{"compound": "initially bare Si(100), with buckled dimers (p(2×2)), then modified (added F: 10.2 per nm²)", "system": "recoil ejection of F from the surface, kick along the outward normal to the F atom, which has 1 F-Si bond to the surface and is outermost, 1.18 nm² cell at 0 K, one trajectory after a recoil of 6.874 eV", "method": "r2SCAN molecular dynamics", "surface-normal KE of F (t = 6.77 fs) [eV]": 5.12, "surface-normal KE of F (t = 15.04 fs) [eV]": 3.12, "surface-normal KE of F (t = 25.81 fs) [eV]": 1.76, "surface-normal KE of F (t = 37.34 fs) [eV]": 1.13, "surface-normal KE of F (t = 54.46 fs) [eV]": 0.77}
{"compound": "TiN (100) (bare starting surface, added fluorine coverage 11.2 nm⁻²)", "system": "recoil ejection of F from the surface, kick along the outward normal to the F atom, which has 1 F-Ti bond to the surface and is outermost, 0.71 nm² cell at 0 K, one trajectory after a recoil of 6.43 eV", "method": "r2SCAN molecular dynamics", "surface-normal KE of F (t = 7.01 fs) [eV]": 4.71, "surface-normal KE of F (t = 15.71 fs) [eV]": 2.79, "surface-normal KE of F (t = 25.03 fs) [eV]": 1.71, "surface-normal KE of F (t = 39.22 fs) [eV]": 1.13, "surface-normal KE of F (t = 55.82 fs) [eV]": 0.89}